{"compound": "ligand dissociation step on Rh(211) (SiHOC(CF3)(CHC(CF3)(O))* → hfac* + SiH*)", "system": "hfac: hexafluoroacetylacetonate", "method": "r2SCAN+rVV10//rev-vdW-DF2", "remark": "not checked against measurements; the slab's lower magnetic state isn't used", "ΔrE for separately adsorbed species [eV]": -0.68}
{"compound": "amorphous indium gallium zinc oxide with an atomic ratio of In:Ga:Zn = 1:2:1", "system": "O atom (bonded to 3 Ga; 3.97 Å from the defect) at interstitial H (charge -1; as H on metal; nearest metals Zn at 1.5 Å, Ga at 2.1 Å, In at 3.3 Å, Zn at 3.4 Å and Ga at 3.5 Å)", "method": "r2SCAN meta-GGA", "remark": "such values missed their lab check; a learned potential made the glass; usually not the lowest form at this charge; includes a lasting rearrangement of the glass", "electric quadrupole coupling constant C_Q of the O-17 nucleus [MHz]": 5.77, "asymmetry ηQ of the quadrupole coupling tensor": 0.46}
{"compound": "the gas-phase dissociative electron attachment e⁻ + SiClBrI2 → SiClI2 + Br⁻", "method": "CCSD(T)//ωB97X-D3(BJ)", "remark": "not checked against measurements", "thermodynamic threshold (T = 0 K) [eV]": 0.39}
{"compound": "gaseous Ge(SH)", "system": "name: (sulfanyl)germanium", "method": "PBE0-D3(BJ)//ωB97X-D3(BJ)", "remark": "not checked against measurements", "IE_v [eV]": 7.44, "adiabatic IE [eV]": 7.39, "vertical electron affinity [eV]": 0.84, "adiabatic electron affinity (AEA) [eV]": 1.01, "negative-ion vertical detachment energy [eV]": 1.13}
{"compound": "Ta2AlC", "space_group": "No. 194", "system": "W diffusion via vacancies, replacing aluminum, with an aluminum-site vacancy as its partner", "method": "r2SCAN meta-GGA", "remark": "this method missed its lab check", "Ea for diffusion at constant cv [eV]": 1.51}
{"compound": "Ru monomer at an A step (square microfacet) on Ru(0001), with Ag at every third edge site", "method": "transition-state theory on RPBE with PBEsol's prefactor", "remark": "the same calculation in r2SCAN+rVV10 missed its lab check on barriers; the adatom is metastable, as it's lower once it enters or rearranges the surface; the added element's arrangement is assumed", "rate constant k(25 °C) per path for terrace hops [s⁻¹]": 0.00084, "rate constant k(100 °C) per path for terrace hops [s⁻¹]": 1.1, "rate constant k(250 °C) per path for terrace hops [s⁻¹]": 4300, "rate constant k(400 °C) per path for terrace hops [s⁻¹]": 410000}
{"compound": "gaseous hexafluoroacetylacetone (enol) (Hhfac)", "system": "O atom (bonded to C; accepting an H bond from O), single molecule in vacuum", "method": "r2SCAN ΔSCF on r2SCAN+rVV10 geometries", "O 1s photoelectron peak position on a vacuum-referenced binding-energy scale calibrated with one experimental line [eV]": 538.90, "ΔBE(O 1s) vs. gas-phase H2O (reference O bonded to 2 H) [eV]": -0.99, "O 1s binding-energy shift excluding final-state relaxation, relative to O coordinated to 2 H in gaseous H2O [eV]": 1.29, "screening term in ΔEB(O 1s) relative to O bound to 2 H in H2O(g) [eV]": -2.28}
{"compound": "free-standing fluorite (Fm-3m) CeO2(110) slab with 8 cation layers", "system": "H2O uptake: 2 per 42 Å² per face", "method": "r2SCAN on r2SCAN+rVV10 geometries", "remark": "not checked against measurements", "energy relative to the bulk cubic (fluorite, Fm-3m) phase and free H2O at 0 K [meV per cation]": 130.3}
{"compound": "w-Ga0.75Sc0.25N:In with In at 12.5% of cation sites", "system": "cell and ions relaxed to zero stress, single Ga30Sc12In6N48 SQS cell", "method": "r2SCAN meta-GGA", "remark": "not checked against measurements", "kt^2 [%]": 6.7}
{"compound": "w-Al0.67Sc0.33N:Y with Y at 8.33% of cation sites", "system": "Al28Sc16Y4N48 SQS (one configuration), (0001) film strained biaxially by +1%, homogeneous +P to -P or reverse switching through the layered hexagonal structure", "method": "r2SCAN+rVV10", "remark": "not checked against measurements", "energy barrier for polarization reversal [meV per formula unit]": 166.5, "end-point energy difference of the switching path (final minus initial) at fixed dopant arrangement [meV per formula unit]": 3.6}
{"compound": "nickel", "space_group": "No. 225", "system": "C_{i} migration, FM, p(CH4) = p(H2) = 1 bar, dilute limit assumed, compound formation neglected", "method": "r2SCAN + harmonic transition-state theory on rescaled RPBE geometries and vibrations", "remark": "the same calculation in RPBE missed its lab check on diffusivities; this functional tends to overestimate metals' moments", "common logarithm of the permeability coefficient in atoms per metre per second at 100 °C": -22.2, "common logarithm of the permeability coefficient in atoms per metre per second at 400 °C": 0.4, "common logarithm of the permeability coefficient in atoms per metre per second at 800 °C": 11.2}
{"compound": "cleavage of the Si–O bond by H3PO4 in water for the Si(OSiH3)(OH)F-OSiH3 cluster model of SiO2", "system": "associative pathway, 3 additional explicit waters, etchant concentration 1 mol/L", "method": "PBE0-D3(BJ)/SMD//B3LYP-D4", "remark": "this method missed its lab check", "Gibbs free energy of the reactant complex relative to the separated reactants at 25 °C [kJ mol⁻¹]": 7.2, "Gibbs free energy at 25 °C of adduct intermediate Int1 referenced to the infinitely separated reactants [kJ mol⁻¹]": 35.7, "relative Gibbs energy of TS2 (hydrogen transfer, 25 °C, separated reactants as zero) [kJ mol⁻¹]": 50.7, "Gibbs free energy change from the separated reactants to the second intermediate, an adduct, at 25 °C [kJ mol⁻¹]": 53.6, "G_rel of the 3rd TS (Si-O bond-breaking step, T = 25 °C, zero at isolated reactants) [kJ mol⁻¹]": 54.5, "Gibbs free energy of the product complex relative to the separated reactants at 25 °C [kJ mol⁻¹]": 24.6}
{"compound": "Mo(CH2CHCHCH2)2(CH2CHCCH2) adsorbate on Mo(110)", "method": "optB88-vdW//rev-vdW-DF2", "remark": "the same calculation in rev-vdW-DF2 missed its lab check", "reaction energy of formation from solid molybdenum, gaseous CH4 and gaseous H2 [eV]": 8.20}
{"compound": "transition state for diffusion of B into the Si-terminated C54-TiSi2(111) surface", "system": "axes a < b < c, 1.5 B atoms/nm², between its most stable site up to 2.15 Å deep and that 2.15 to 4.3 Å deep", "method": "rev-vdW-DF2", "remark": "the clean surface is partly reconstructed", "vibrational wavenumber of B in the frozen host (lower of two modes normal to the path) [cm⁻¹]": 366, "upper transverse-mode frequency of boron in the rigid-lattice approximation [cm⁻¹]": 779}
{"compound": "Si-O bond breaking by H3PO4 (aqueous, SiO_xN_y cluster model Si(NH2)3-OSiH3)", "system": "associative pathway, 3 additional explicit waters, etchant concentration 1 mol/L", "method": "PBE0-D3(BJ)/SMD//B3LYP-D4", "remark": "this method missed its lab check", "Gibbs free energy of the reactant complex relative to the separated reactants at 25 °C [kJ mol⁻¹]": -21.0, "relative Gibbs energy of TS1 (Si-O formation, 25 °C, separated reactants taken as zero) [kJ mol⁻¹]": -1.2, "Gibbs free energy at 25 °C of adduct intermediate Int1 referenced to the infinitely separated reactants [kJ mol⁻¹]": -33.2, "Gibbs free energy change from the separated reactants to the second intermediate, an adduct, at 25 °C [kJ mol⁻¹]": 6.4, "G_rel of the 3rd TS (Si-O bond-breaking step, T = 25 °C, zero at isolated reactants) [kJ mol⁻¹]": 16.0, "Gibbs free energy of the product complex relative to the separated reactants at 25 °C [kJ mol⁻¹]": -18.6}
{"compound": "zero-bias MIM junction of FE Hf0.5Zr0.5O2(001) (Pca2_1) with Mo(110) on both sides", "system": "8 cation planes thick, ordered alloy, bcc Mo strained to fit the film, abrupt single-domain model, polarization counted from cubic fluorite, with 1 O added for each outermost cation at its top interface, polarized toward the top interface", "method": "LDA on r2SCAN+rVV10 geometries", "remark": "not checked against measurements; includes any change in the interface's reconstruction", "uncorrected reaction energy for adding oxygen to the stoichiometric interface from O2 at 0 K [eV per O added]": -4.52}
{"compound": "tetragonal (P42/nmc) Hf0.5Zr0.5O2 with Nb on 6.25% of the cation sites and N on 3.12% of the anion sites", "system": "stress-free, one quasi-random Hf15Zr15Nb2O62N2 cell", "method": "r2SCAN+rVV10", "crystallographic density [g/cm3]": 8.171, "effective frequency of the polar lattice vibrations [cm⁻¹]": 184}
{"compound": "reaction Ru(Me-amd)(CO)2* → Ru(CO)2* + Me-amd* on Ru/Si-terminated CsCl-type RuSi(110)", "system": "Me-amd: N,N'-dimethylacetamidinate", "method": "harmonic transition-state theory on optB88-vdW//rev-vdW-DF2", "remark": "the same calculation in rev-vdW-DF2 missed its lab check on barriers; the saddle has no imaginary mode on a rigid slab; the surface itself rearranges", "log10 of the rate constant of the forward reaction in s⁻¹ at 200 °C": 8.9, "log10 of the rate constant of the forward reaction in s⁻¹ at 300 °C": 9.8, "log10 of the rate constant of the forward reaction in s⁻¹ at 400 °C": 10.3, "log10 of the site-normalized backward rate constant in s⁻¹ at unit coverages, 300 °C": 10.2}
{"compound": "polar orthorhombic (Pca21) HfO2 with Al on 6.25% of the cation sites and compensating vacancies on 1.56% of the O sites", "system": "(001) film at -3% biaxial strain, one quasi-random Hf30Al2O63 cell, uniform polarization reversal with the polar and spacer layers swapping roles", "method": "r2SCAN meta-GGA", "remark": "not checked against measurements", "energy barrier for polarization reversal [meV per formula unit]": 71.8, "end-point energy difference of the switching path (final minus initial) at fixed dopant arrangement [meV per formula unit]": 34.3, "Ps = ΔP/2 along the c axis [μC/cm2]": 52.8}
{"compound": "Ti(CH3)Cl3 + Al(CH3)3 → Ti(CH3)2Cl2 + Al(CH3)2Cl (gas-phase ligand exchange)", "method": "collision-limit rate theory on ωB97M-V//ωB97X-D3(BJ)", "remark": "not checked against measurements; no saddle was found, and the real rate may be far lower; a second search found a slower path, over a saddle", "upper bound on log10(k∞/cm³ molecule⁻¹ s⁻¹) at 100 °C": -9.5, "upper bound on log10(k∞/cm³ molecule⁻¹ s⁻¹) at 200 °C": -9.5, "upper bound on log10(k∞/cm³ molecule⁻¹ s⁻¹) at 300 °C": -9.4, "upper bound on log10(k∞/cm³ molecule⁻¹ s⁻¹) at 400 °C": -9.4}
{"compound": "monoclinic zirconium oxide", "system": "As substituting for Zr, charge -2, spin 1/2, about C1 symmetry, nucleus: O with 2 Zr at 1.97 to 1.98 Å, 2.61 Å from the atom with the most spin", "method": "r2SCAN on HSE06 geometries", "remark": "this charge is never the stable one; in a test radical the isotropic part was over 25% off the all-electron value", "¹⁷O Fermi contact term [MHz]": -33.6, "axial component of the ¹⁷O hyperfine tensor, (A∥ − A_iso)/2 [MHz]": -4.41}
{"compound": "the aqueous cleavage of the Hf-O bond of Hf(OH)3-OHf(OH)3 (a cluster model of HfO2) by acid hydrolysis with H3O⁺", "system": "no further explicit waters, etchant at 1 mol/L, hydrolysis", "method": "ωB97M-V/SMD//B3LYP-D4", "remark": "this method missed its lab check; the metal has fewer neighbors than in many solids, so may react far more easily than its film; the metal may hold too few waters; with so few waters the separated reactants lie too high, so the etchant seems too reactive; ωB97M-V's barriers on metals are below measured ones; forms with a further bridge, which can be much lower, were left out", "contribution of the gas-phase electronic energy to Δ‡G at T = 25 °C [kJ mol⁻¹]": 106.3, "implicit solvation term in ΔG‡ (25 °C) [kJ mol⁻¹]": -36.0, "vibrational zero-point term in the activation Gibbs energy at T = 25 °C [kJ mol⁻¹]": -7.2, "thermal enthalpy contribution to ΔG‡ at 25 °C [kJ mol⁻¹]": -2.9, "entropic component of the activation free energy (−TΔS, 25 °C) [kJ mol⁻¹]": 6.8}
{"compound": "clean (100)-oriented TiN surface", "system": "inhibitor layer of pentanenitrile (bound by BuCN → C5H8N* + ½ H2), lateral cell area: 1.78 nm²", "method": "rev-vdW-DF2//r2SCAN+rVV10", "remark": "r2SCAN+rVV10 missed its lab check on layers' densities and losses", "areal density at saturation (limit: no sites left, or further molecules bound more than 0.5 eV less strongly than the first) [molecules per nm²]": 2.8}
{"compound": "CaPtAl", "space_group": "No. 62", "system": "structure optimized with r2SCAN, axes chosen so that c > a > b", "method": "HSE06 hybrid DFT", "average Fermi velocity [×10⁵ m/s]": 6.79}
{"compound": "V_O defect in a stack of a-Ta2O5 sandwiched between TiN(001) electrodes, with added O at an areal density of 5.2 nm⁻²", "system": "mixed Ta/Ti site (1 Ta, 1 Ti), 2.0 Å from the electrode's outermost plane at interface 1, 8.6×10¹³ cm⁻²", "method": "GGA-PBEsol", "remark": "one site in one model; not checked against measurements", "defect formation energy, EF set by the metal electrode, μ from the total energy of the O2 molecule [eV]": 3.66, "scavenging energy of this site's O into the electrode onto an inner N site, the displaced N moving towards or into the interface (negative if favorable) [eV]": 3.65, "scavenging energy for moving this site's O into an existing N vacancy in the electrode (negative = favourable) [eV]": -0.71, "ΔE_seg of O from this site to the nearer interface (negative = favourable) [eV]": 2.42}
{"compound": "the gas-phase dissociative ionization e⁻ + SnH2(AsH3) → SnH(AsH3) + H⁺ + 2 e⁻", "method": "r2SCAN-D4//ωB97X-D3(BJ)", "remark": "not checked against measurements", "thermodynamic threshold (T = 0 K) [eV]": 16.20}
{"compound": "a-InZnO (In:Zn = 1:3)", "system": "O atom (bonded to 2 In and 2 Zn; to 2 In and 1 Zn without the defect; 3.79 Å from the defect) at an O vacancy holding one H (charge -1; as H on metal; the missing O was bonded to 4 Zn; nearest metals Zn at 1.3 Å, Zn at 1.7 Å, Zn at 1.7 Å, Zn at 2.8 Å and In at 3.3 Å)", "method": "r2SCAN meta-GGA", "remark": "such values missed their lab check; a learned potential made the glass; it may ionize in a larger cell; metals trap two of the electrons, and in HSE06 such forms are almost never as stable as charge +1; includes a lasting rearrangement of the glass", "electric quadrupole coupling constant C_Q of the O-17 nucleus [MHz]": 3.57, "asymmetry ηQ of the quadrupole coupling tensor": 0.55}
{"compound": "epitaxial Ag film lattice-matched in plane to the bare TiN(100) substrate", "system": "3 ML", "method": "r2SCAN+rVV10", "vacuum level relative to the Fermi level [eV]": 4.06, "shortest distance between the first layer and substrate N atoms [angstrom]": 2.34, "net atomic charge from Bader analysis, per first-layer atom [e]": -0.05, "abs(μ_spin) per atom (Hirshfeld, top layer) [μB]": 0.00, "d-band center (εd) of the topmost layer relative to EF [eV]": -4.32}
{"compound": "the gas-phase dissociative electron attachment e⁻ + TaF(NH2) → Ta(NH2) + F⁻", "method": "PBE0-D3(BJ)//ωB97X-D3(BJ)", "remark": "not checked against measurements; a ground state's spin is unsure", "thermodynamic threshold (T = 0 K) [eV]": 3.22}
{"compound": "otherwise clean Ge(001)-2×1, with its top layer of Si", "system": "reaction Cl* + H* → HCl(g) (recombinative desorption) at the two atoms of one dimer (Si-Cl and Si-H), 2.56 nm² cell", "method": "HSE06-D3(BJ)//r2SCAN+rVV10", "remark": "not checked against measurements", "energy of reaction to the separated products [eV]": 2.85, "ΔE(ads. products), pre-desorption reaction energy [eV]": 2.69, "product desorption energy [eV]": 0.17}
{"compound": "freestanding corundum-type Al2O3 (α phase, R-3c) nanosheet with (11-20) faces and a thickness of 6 cation layers", "system": "2 adsorbed H2O per face per 36 Å² surface unit cell, indices based on a 4.8 × 4.8 × 13.0 Å unit cell", "method": "r2SCAN+rVV10", "remark": "not checked against measurements; sensitive to the arrangement of H; the k-mesh can miss a band edge", "IP (average of both sides) [eV]": 6.31, "electron affinity E_vac − EC (avg. of both sides) [eV]": 0.94, "calculated band-gap energy (counting any surface states) [eV]": 5.37}
{"compound": "the gas-phase dissociative ionization e⁻ + MnBr2 → MnBr + Br⁺ + 2 e⁻", "method": "PBE0-D3(BJ)//ωB97X-D3(BJ)", "remark": "not checked against measurements", "thermodynamic threshold (T = 0 K) [eV]": 15.65}